Calculated properties

hexagonal Sc6GaSn2 (space group P-62m) | DFT-r2SCAN | mean Bader basin volume (Sc): 14.5 Å³ | mean Bader basin volume (Ga): 36.8 Å³ | mean Bader basin volume (Sn): 41.9 Å³
tetragonal ScZr2Ru3 (space group P4/mmm) | DFT-r2SCAN | plasma frequency: 5.26 eV | rms Fermi velocity: 7.82 ×10⁵ m/s | resistivity times mean free path: 14.5 ×10⁻¹⁶ Ω m² | lowest plasma frequency: 5.02 eV | highest plasma frequency: 5.37 eV | resistivity times mean free path along best axis: 14.0 ×10⁻¹⁶ Ω m²
C5H4CaN2O5 (space group P21/c) | r²SCAN+rVV10 | nearest neighbours (O–H): 0.97 Å | nearest neighbours (N–H): 1.04 Å | nearest neighbours (C–H): 1.08 Å | nearest neighbours (C–O): 1.26 Å | nearest neighbours (C–N): 1.32 Å | nearest neighbours (Ca–O): 2.31 Å
rhombohedral SrLa2P (space group R-3m) | r²SCAN+rVV10 | permittivity at 633 nm (ε1): -1.7 | permittivity at 633 nm (ε2): 6.2